Simulation summary

melt-quenched amorphous InGaZnO4 (quench rate 270 K/ps), O atom (neighbours Zn at 1.93 Å (which has 4 O), Zn at 1.98 Å (5 O), Ga at 2.07 Å (6 O), In at 2.11 Å (6 O)), undefected host, quenched structure no. 1
functional: DFT-r2SCAN
remark: not checked against measurements; a learned potential made the glass
initial-state O 1s binding-energy shift (relative to its element's mean in the defect-free film): 0.64 eV